compound; space group; system; method; remark; surface formation energy [J m⁻²]
rhombohedral Co2AuSn4; No. 166; (10-11) slab, 10.7 Å slab; DFT-r2SCAN; -; 1.0
hexagonal Sc3PtZn3Si2; No. 189; (10-10) slab, 16.9 Å slab; DFT-HSE06; doubtful: it includes the strain energy of another functional's geometry; 1.6
trigonal Ba2MgSn6; No. 164; (11-20) slab, 10.4 Å slab; DFT-HSE06; doubtful: it includes the strain energy of another functional's geometry; 0.5
orthorhombic ZrCoSi; No. 62; (010) slab, 7.6 Å slab; SG4; doubtful: it includes the strain energy of another functional's geometry; 2.8